First-principles data

m-ZrO2, strontium replacing zirconium, charge -1, spin 1/2, about C1 symmetry, nucleus: Zr with 7 O at 2.05 to 2.26 Å, 6.83 Å from the atom with the most spin; DD-PBE0 on HSE06 geometries (remark: this charge is never the stable one; the isotropic part is numerically unsure by about 3 MHz; the isotropic part lacks core polarization); ⁹¹Zr isotropic hyperfine coupling constant: -1.72 MHz